{"compound": "low-density a-InGaZnO4 (ρ = 4.75 g/cm³)", "system": "O atom (bonded to 2 In and 1 Zn; 3.50 Å from the defect) at interstitial H (charge -1; as a hydroxyl; nearest metals Zn at 2.4 Å, In at 2.6 Å, In at 2.6 Å, In at 2.9 Å and Zn at 3.2 Å)", "method": "HSE06 on r²SCAN geometries", "remark": "such values missed their lab check; a learned potential made the glass; it may ionize in a larger cell; metals trap two of the electrons, and in HSE06 such forms are almost never as stable as charge +1", "electric quadrupole coupling constant C_Q of the O-17 nucleus [MHz]": 3.78}